First-principles data

3C-silicon carbide (No. 216), aluminum replacing silicon (AlSi), charge state -1, free-carrier scattering neglected, defect concentration 1 × 10²⁰ cm⁻³ by r2SCAN + T-matrix and Boltzmann transport (remark: this method missed its lab check on dopants that give free carriers) -> lattice thermal conductivity κ_L at 300 K in the mass-only approximation for defect scattering 504 W m-1 K-1
α-quartz silica (No. 154), sulfur-sulfur pair (SO–SO), charge state +2 by r²SCAN -> mean Bader charge on 2 Si atoms at 2.5 Å from the defect centre 3.14 e, mean Bader charge on 4 O atoms at 2.9 Å from the defect centre -1.60 e, mean Bader charge on 2 Si atoms at 3.1 Å from the defect centre 3.12 e, mean Bader charge on 2 O atoms at 3.4 Å from the defect centre -1.60 e, mean Bader charge on 4 O atoms at 3.8 Å from the defect centre -1.59 e
dissociation of adsorbed BN into adsorbed B and N on Rh(111) by RPBE//rev-vdW-DF2 (remark: not checked against measurements) -> ΔE_rxn (species adsorbed separately) -0.18 eV
GaSb (F-43m), intrinsic stacking fault on (111), under 2% compressive biaxial strain in the plane by PBEsol on r2SCAN geometries -> change in electron potential energy across the fault in the direction of the cation face -0.027 eV
free-standing (10-11) film of 8 cation layers cut from hexagonal (P-3m1) La2O3, Miller indices referred to a 3.9 × 3.9 × 6.1 Å cell, clean surface by r2SCAN+rVV10 (remark: not checked against measurements) -> diagonal component of the surface stress tensor along the 3.93 Å cell edge (tension positive) -3.62 N/m, in-plane surface stress normal to the 3.93 Å lattice vector (positive = tensile) 0.99 N/m, absolute off-diagonal component of the surface stress tensor, with one axis along the 3.93 Å cell edge 0.01 N/m
bare Cu(111), surface Cu atom (bonded to 9 Cu, and to Si of the adsorbate; level with the adsorbate-free surface's top heavy atom; Cu-Cu 2.49 to 2.59 Å, Cu-adsorbate Si 2.28 Å) beside the adsorbed product of the step SiH2Cl2 → SiH2Cl* + Cl*, coverage 1.14 per nm² by PBEsol ΔSCF on r2SCAN+rVV10 geometries (remark: its lab check passed, but had no case like this; the product may have lower forms) -> Cu 2p3/2 BE (vs. E_F, one-point calibration to experiment) 933.11 eV, Cu 2p3/2 relative binding energy (substrate line set to zero) 0.30 eV
hydroxylated α-Al2O3 (0001) facet with bridge-bonded OH at a surface concentration of 15.3/nm², C atom (in C2H5S; bonded to 3 H and C) of the adsorbed product of the step OH* + EtSH → SEt* + H2O, adsorption density 0.73 nm⁻² by PBEsol ΔSCF on r2SCAN+rVV10 geometries (remark: not checked against measurements; the product may have lower forms) -> E_b(C 1s) − E_b(1s of C bonded to 3 H and C in gaseous EtSH) -1.75 eV
gaseous SbS, name: antimony monosulfide by binary-encounter-Bethe (BEB) theory on Hartree-Fock orbitals with an ωB97M-V threshold (remark: not checked against measurements) -> total electron ionization (EI) cross-section maximum 8.79 Å², incident electron energy at maximum ionization cross section 52 eV
baddeleyite-type hafnium oxide, tantalum in an interstitial position (Ta_i), charge 0, spin 1/2, about C1 symmetry, nucleus: Ta with 6 O at 2.07 to 2.35 Å and 3 Hf at 2.60 to 2.83 Å, part of the defect and with the most spin by r2SCAN on HSE06 geometries -> Voronoi spin population of the atom 0.367 electrons
carbon (No. 227), (001)[110] shear loading, all other σ_ij = 0 by RPBE (remark: past the first instability in r2SCAN) -> shear stress (true) at 21% applied shear strain 85.6 GPa, shear stress (true) at 21.9% applied shear strain 84.0 GPa
gas-phase dissociative electron attachment e⁻ + CuCp → Cu⁻ + Cp by B2GP-PLYP-D3(BJ)//ωB97X-D3(BJ) (remark: not checked against measurements) -> E_th (thermochemical, 0 K) 1.30 eV
a bilayer of MoSSe (S-Mo-Se from the bottom) on WSe2 in AbA BaB stacking, sites lettered from the bottom, anions in capitals, strained to a common lattice by optB86b-vdW (remark: not checked against measurements) -> out-of-plane potential difference (top minus bottom, in vacuum) 607.0 mV, interlayer shear mode (SM) frequency for rigid layers 17.4 cm-1, interlayer breathing mode of rigid layers 30.7 cm-1